Simulation summary

orthorhombic SrSnO₃ (strontium stannate) [Cmcm, No. 63], (110) surface plane, 12.2 Å film / AM05 (remark: doubtful: it includes the strain energy of another functional's geometry) / surface formation energy 1.09 J/m2
triclinic La₃Pt₃Ge [P-1, No. 2], V_La (q = 0) (7-fold site), 28-atom cell / HSE12 / density of states N(E) averaged over approximately EF ± 0.4 eV 0.505 states/eV per atom
Ba2ZrTiO6 [P4mm], Sb substituting for Ti, 1 in 4 / r2SCAN+rVV10 / total magnetic moment per cell 0.999 μ_B / maximum spin magnetic moment on a single atom 0.462 μ_B
monoclinic Ag₂Cu₂TeO₆ [C2/m, No. 12], (010) surface plane, 4.4 Å film / PBEsol+DMFT (remark: not the ground state) / maximum long-time d-shell magnetic moment in the paramagnetic phase 0.908 μ_B / highest instantaneous on-site magnetic moment of the d electrons 0.970 μ_B
trigonal Ta₇NbN₄ [P3m1, No. 156], V_Ta (q = 0) (site 5 of 7), 48-atom cell, from the pure elements / MACE-MPA-0 (machine-learned potential) / E_form 2.63 eV
tetragonal Fe₆Co₄PdNi [P4mm, No. 99] / SevenNet-0 (machine-learned potential) (remark: doubtful: it relaxed to a cell whose proportions differ from the given one's by over 8%) / G_VRH 42.36 GPa / Young's modulus (Voigt–Reuss–Hill average) 112.4 GPa / elastic tensor component C11 162.0 GPa / elastic tensor component C12 43.65 GPa / elastic tensor component C13 115.2 GPa / elastic tensor component C33 172.6 GPa
monoclinic Ca₃PdZn₈ [C2/m, No. 12], (100) surface plane, 8.7 Å film / EV93 / E_vac − EF 3.00 eV
tetragonal NbMo₄ [I4/m, No. 87], Ta_Nb, 1 in 5 / r2SCAN+rVV10 / energy of substitution -0.17 eV
rhombohedral Cu₄BiP₁₀ [R3m, No. 160] / r2SCAN / unit-cell parameter a 7.333 angstrom / lattice parameter c 17.76 angstrom
Sr2Ag2Ga [C2/c], (100) surface, 20.0 Å film / HSE06 / calculated band gap Eg 0.00 eV
orthorhombic MgNi₅ [Cmmm, No. 65] / r2SCAN / cell volume per atom 11.3 Å³ per atom
monoclinic La₅YSb₆ [C2/m, No. 12] / r2SCAN / shortest interatomic distance 3.185 angstrom
trigonal ZnSnWO₆ [P-31c, No. 163] / evGW0@r2SCAN / calculated band gap Eg 4.12 eV
triclinic Sr₃Pd₃Si [P-1, No. 2], V_Si (q = 0), 28-atom cell / HSE06 (remark: doubtful: the average over energy may be far from the value at the Fermi level itself, and can even change the other way) / density of states N(E) averaged over approximately EF ± 0.4 eV 0.388 states/eV per atom
monoclinic Cd₂Zn₄SSe₅ [Cm, No. 8] / PBEsol / formation energy from the elements -0.63 eV/atom
V₂CGe MAX phase / PET-MAD-S 1.6 (machine-learned potential) / cell volume per atom 11.8 Å³ per atom
triclinic W₂Te₅Se [P1, No. 1] / HSE06 / calculated band gap Eg 0.00 eV
monoclinic TaPt₂S₃Se₃ [Cm, No. 8], two-dimensional crystal, 1 layer / LDA (remark: doubtful: it includes the strain energy of another functional's geometry) / formation energy from the elements -0.51 eV/atom
triclinic Hf₂Nb₂C₃ [P-1, No. 2], Hfᵢ (q = 0), 35-atom cell, from the pure elements / HSE06 (remark: doubtful: it includes the strain energy of another functional's geometry) / E_form 7.13 eV
Mg4RuRhIrAu [P2/m] / r2SCAN / density 9.416 g/cc / ⟨dNN⟩ 2.662 angstrom / unit-cell parameter a 7.655 angstrom / b-axis length 4.413 angstrom / lattice parameter c 7.658 angstrom / lattice parameter β (conventional cell) 109.7 degrees
IrPtSi [F-43m] / PBEsol (remark: without LO-TO splitting) / ω_max(Γ) 369 1/cm
clinopyroxene magnesium metagermanate, Ag_Mg (site 1 of 2), 1 in 8 / LDA / total magnetic moment per cell 1 μ_B / maximum spin magnetic moment on a single atom 0.445 μ_B
ScAsS [P4/nmm], (100) surface, 7.3 Å film / r2SCAN+D3(BJ)-ATM / electron affinity χ 4.35 eV
orthorhombic HfTi₄W [Cmmm, No. 65] / r2SCAN / density of states N(E) averaged over approximately EF ± 0.4 eV 1.273 states/eV per atom / mixing enthalpy with respect to Cmmm Ti₅W and Cmmm Hf₅W 3.700 meV atom⁻¹
cubic Ba₂YPdO₆ [Fm-3m, No. 225] / PBEsol+DMFT / maximum long-time d-shell magnetic moment in the paramagnetic phase 0.341 μ_B / highest instantaneous on-site magnetic moment of the d electrons 1.270 μ_B
Nb5Al3 [I4/mcm], (101) surface, 4.5 Å film / vdW-DF3-opt2 / E_vac − EF 4.17 eV
SrCuF4 [I4/mcm], Li substituting for Cu, 1 in 4 / r2SCAN / maximum spin magnetic moment on a single atom 0.675 μ_B
cubic Nb₂VMo [F-43m, No. 216], (110) surface plane, 6.7 Å film / HSEsol (remark: doubtful: it includes the strain energy of another functional's geometry) / surface formation energy 2.81 J/m2
rhombohedral ZrTi₃Se₈ [R-3m, No. 166], two-dimensional crystal, 2 layers / HSE06+D3(BJ) (remark: doubtful) / calculated lowest direct bandgap 0.203 eV
tetragonal NaTl₂MnCl₆ [I4/m, No. 87], Cd_Na, 1 in 5 / PBEsol / calculated largest energy gap near the Fermi level 0.513 eV / calculated HOMO-LUMO gap 0.000 eV
monoclinic Sb₄Se₄TeS [C2/m, No. 12] / PET-MAD-S 1.6+D3(BJ) (machine-learned potential) / G_VRH 20.61 GPa / Young's modulus (Voigt–Reuss–Hill average) 52.22 GPa / ω_max(Γ) of the simulation cell 212.2 1/cm / mixing enthalpy with respect to R-3m Sb₂Se₂Te and R-3m Sb₂Se₂S 20.97 meV atom⁻¹ / Poisson's ratio νH in the Hill approximation 0.267
CaPtAl, (10-10) film, about 12 Å thick (on the ordered crystal's own axes), with Sr for the outermost Ca / N12 / E_vac − EF 1.92 eV